Computed values

formula; space group; system; functional; CBM depth below vacuum [eV]
MgTa₂O₆(001); P4₂/mnm, no. 136; t_film = 18.5 Å; PBE; 4.73